Computed values

* the gas-phase abstraction AlCl3 + CH3 → AlCl2 + CH3Cl: ωB97M-V//ωB97X-D3(BJ) (remark: this method missed its lab check on activation energies; the saddle lies below the separated products) H(TS) − H(separated reactants) at 298 K on the doublet (S = 1/2) surface 132.8 kJ mol⁻¹
* the gas-phase abstraction Al(C2H5)3 + OH → Al(CH3CH)(C2H5)2 + H2O: ωB97M-V//ωB97X-D3(BJ) (remark: this method missed its lab check on activation energies; the saddle lies below the separated products) H(TS) − H(separated reactants) at 298 K on the doublet (S = 1/2) surface -132.5 kJ mol⁻¹
* gas-phase reaction MoCl5 + H2O → MoCl4(OH) + HCl: ωB97M(2)//PBE0-D3(BJ) (remark: not checked against measurements; the barrier from the reactants' complex may be much higher) one-step barrier height in enthalpy at 298 K with respect to the free reactants 16.3 kJ mol⁻¹
* gas-phase reaction Ti(nPr)(NMe2)3 → TiH(NMe2)3 + propene: ωB97M-V//PBE0-D3(BJ) (remark: not checked against measurements) enthalpy of activation at 298 K (one step) 144.5 kJ mol⁻¹, one-step free-energy barrier, ΔG‡, at T = 298 K and p = 1 bar 147 kJ mol⁻¹, one-step free-energy barrier, ΔG‡, at T = 500 K and p = 1 bar 148 kJ mol⁻¹, one-step free-energy barrier, ΔG‡, at T = 700 K and p = 1 bar 150 kJ mol⁻¹